First-principles data

Task: estimate the r²SCAN+D3(BJ) result for BeAuVO₄ (I-4).
Answer: volume per atom 12.8 A^3/atom

Task: estimate the DFT (r2SCAN) result for SnSiGe2 (P3m1) (at 1.5 GPa).
Answer: density of states within about 0.2 eV of the Fermi energy 0.051 states/eV per atom

Task: estimate the DFT (PBEsol) result for wolframite-type nickel molybdate (P2/c) (+2% biaxial strain parallel to (010)) (remark: not the ground state).
Answer: lowest zone-center optical phonon frequency (negative if imaginary) 103.7 cm^-1

Task: estimate the M06-SX result for K2FeGeTe4 (I-42m) (+1% uniaxial strain along [001]) (remark: doubtful: the cell isn't fully relaxed).
Answer: calculated band gap 1.23 eV

Q: What does WC give for Zn₃PCl₃ (Pm)?
A: The hole effective mass (harmonic mean over directions) is 0.393 m₀.

Task: estimate the DFT-LDA result for LiAuSi2 (P-6m2).
Answer: volume per atom 26.6 A^3/atom

Q: What does MACE-MPA-0 (machine-learned potential) give for SrMgScPt₂ (F222)?
A: The volume per atom is 23.0 A^3/atom.

Task: estimate the optB88-vdW result for In₃BN₃P (P3m1).
Answer: volume per atom 15.4 A^3/atom